DFT results

Compound & Space group & Method & Remark & E_mix (ref. ScS and ScN, both Fm-3m) [meV/atom] \\
\hline
Sc4SN3 & Pm-3m & LDA & doubtful: it includes the strain energy of another functional's geometry & 241.4 \\